* Zr4NiPt3Ge4 (#6), uniaxial [010] strain of -1.5%: PET-OMAD-S (machine-learned potential) energy relative to the unstrained cell 1.682 meV/atom, uniaxial stress, positive in tension -2.236 GPa
* ZnMoO3 (#161): PET-OMat-S (machine-learned potential) lowest optical phonon at the zone centre (negative if imaginary) -197.4 cm⁻¹
* Pt2AuSn4 (R-3m): PET-OMat-S (machine-learned potential) shear modulus (Hill average) 23.92 GPa, Young's modulus (Hill average) 65.96 GPa, elastic constant C11 116.6 GPa, elastic constant C12 75.55 GPa, elastic constant C13 68.26 GPa, elastic constant C33 167.3 GPa
* monoclinic WO3 (P21/c), +1.5% biaxial strain in the (010) plane: HSE06 hybrid DFT theoretical band gap 2.49 eV [lab value: unstrained WO3 (P21/c): band gap = 2.6 eV]
* ordered Hf0.25Ti1.75BN (#8): PET-OMat-S (machine-learned potential) (remark: without LO-TO splitting) highest zone-center phonon 759 cm-1
* ZnTiGeO5 (#15): HSE06 hybrid DFT mean distance from the Zn site to its 7 nearest neighbours 2.333 Å
* CsNa2OCl (#127): GAM formation energy -1.22 eV/atom
* Co3Al4 (#139), +1.5% (001) biaxial strain: PBEsol+SOC magnetic moment 0.34 μB/atom
* HfCuSn (#194): DFT-LDA theoretical band gap 0.00 eV
* Sr2ZrTaO6 (#87): SevenNet-0 (machine-learned potential) (remark: without LO-TO splitting) highest zone-center phonon 665 cm-1
* NbCoSe2 (#115), +1.2% (001) biaxial strain: r²SCAN+rVV10 density of states within about 0.2 eV of the Fermi level 0.504 states/eV per atom, mean Fermi velocity 2.451 10⁵ m/s, spin polarisation near the Fermi level 26.61 %, largest spin moment on one atom 1.407 μB, orbital moment of the most magnetic element 0.047 μB, energy relative to the unstrained cell 2.643 meV/atom
* ordered Ge0.5Si3.5C (#8), using the SnSi7C2 cell parameters: r2SCAN meta-GGA mean distance to the nearest neighbour 2.131 Å, mean distance from the Ge site to its 4 nearest neighbours 2.218 Å
* Ni2Cu4Al7Sn (#6): r2SCAN meta-GGA density 5.657 g/cm³, mean distance to the nearest neighbour 2.462 Å, lattice constant a 5.108 Å, lattice constant b 4.042 Å, lattice constant c 9.952 Å, β of the conventional cell 104.0 °
* C5H3Br2N (#42): rVV10 formation energy -0.07 eV/atom
* VIr2Zn (#123): MACE-MPA-0 (machine-learned potential) bulk modulus 224 GPa
* TaMnSe5 (P21/m), spins ferromagnetic: HSE06 hybrid DFT theoretical band gap 0.00 eV